CaIrCu (Imma) by HSE (remark: doubtful: it includes the strain energy of another functional's geometry) → formation energy -0.3 eV per atom
barium hexafluoroiridate(IV) (R-3m), -0.75% biaxial strain in the (11-20) plane by AM05+SOC → largest spin moment on one atom 0.267 μB, largest orbital moment on one atom, in size 0.433 μB